Computed values

[HSE06 ΔSCF on r²SCAN+rVV10 geometries] bare amorphous InGaZnO4, surface In atom (bonded to 3 O; 1.3 Å below the adsorbate-free surface's top heavy atom) beside reacted Si2H6 (split into H3OSi (with O from the slab, with no bond to the surface) and SiH3 (on O)), coverage 0.86 per nm² (remark: its lab check passed, but had no case like this; one small patch, and a learned potential made the glass; other products may be lower): core-level In 3d5/2 binding-energy shift (relative to the substrate's own line) = -0.35 eV
[PBEsol ΔSCF on r²SCAN+rVV10 geometries] (111)-oriented bixbyite In2O3 with a bare surface, surface In atom (bonded to 5 O, and to O of the adsorbate; 1.3 Å below the adsorbate-free surface's top heavy atom; one of 2 alike) beside the adsorbed product of the step MoO2Cl2 → MoO2Cl* + Cl*, surface coverage 0.56 nm⁻² (remark: its lab check passed, but had no case like this; the product may have lower forms): core-level In 3d5/2 binding-energy shift (relative to the substrate's own line) = 0.08 eV